First-principles data

PBE+D3(BJ) gives antimony(III) selenide (#62) ((100) plane strained biaxially by +2.25%) a longest Sb–neighbour distance in the first coordination sphere of 3.190 Å and an out-of-plane strain ε⊥ for the (100) orientation of -1.894 %.